Computed values

Task: estimate the MACE-MPA-0+D3(BJ) (machine-learned potential) result for the (112̄0) surface plane of trigonal LiNbO₃ (5.2 Å thick film).
Answer: surface energy per unit area 1.16 J/m2

Task: estimate the DFT (PBE) result for orthorhombic WHf₂ReSe₈ in Pmm2 (remark: doubtful: it includes the strain energy of another functional's geometry).
Answer: formation energy from the elements -0.73 eV atom⁻¹